crystal & case & functional & remark & ΔE relative to the polar Pca2_1 phase [meV per formula unit] \\
\hline
lanthanum-doped Hf0.5Zr0.5O2, monoclinic P21/c polymorph, 12.5% cation-site substitution, 3.12% of O sites vacant as compensation & cell and ions relaxed to zero stress, single Hf14Zr14La4O62 SQS cell & r²SCAN+rVV10 & not checked against measurements & -0.3 \\